Simulation summary

Ni3Cu2Zn3 intermetallic (space group Immm) | DFT (r2SCAN) | minimum Ni–Zn interatomic distance 2.44 Å | distance between nearest copper atoms 2.46 Å
C16H12O5S (space group P-1) | r²SCAN+rVV10 | minimum C–H interatomic distance 1.08 Å | minimum C–O interatomic distance 1.36 Å | distance between nearest carbon atoms 1.37 Å | minimum O–S interatomic distance 1.44 Å
Tm(NO3)3 (space group P21/c) | r²SCAN+rVV10 | minimum N–O interatomic distance 1.22 Å | minimum Tm–O interatomic distance 2.28 Å
Y2NiSi (space group Amm2) | DFT (r2SCAN) | minimum Ni–Si interatomic distance 2.45 Å | minimum Y–Ni interatomic distance 2.94 Å
KLi4AlO4 (space group P21/c) | DFT (r2SCAN) | minimum Al–O interatomic distance 1.74 Å | minimum Li–O interatomic distance 1.83 Å | minimum K–O interatomic distance 2.83 Å
CdNpO4 (space group Cmmm) | r²SCAN+U | minimum Np–O interatomic distance 1.92 Å | minimum Cd–O interatomic distance 2.25 Å
BaBr3 (barium bromide) (space group P21/m) | r²SCAN+rVV10 | distance between nearest bromine atoms 2.85 Å | minimum Ba–Br interatomic distance 3.21 Å
ZrNi2P2 (zirconium nickel phosphide) (space group P-3m1) | DFT (r2SCAN) | minimum Ni–P interatomic distance 2.21 Å | minimum Zr–P interatomic distance 2.67 Å
Y2GeS (space group I41/amd) | DFT (r2SCAN) | minimum Y–Ge interatomic distance 2.86 Å | minimum Y–S interatomic distance 2.86 Å
YMgZr intermetallic (space group Pmmn) | DFT (r2SCAN) | distance between nearest zirconium atoms 3.10 Å | distance between nearest magnesium atoms 3.20 Å | minimum Y–Zr interatomic distance 3.26 Å
PdSbO4 (space group P2/c) | DFT (r2SCAN) | minimum Sb–O interatomic distance 1.97 Å | minimum Pd–O interatomic distance 2.00 Å
Y2Ru2Si2B (space group C2/m) | DFT (r2SCAN) | minimum Ru–B interatomic distance 1.94 Å | minimum Ru–Si interatomic distance 2.37 Å | minimum Y–B interatomic distance 2.69 Å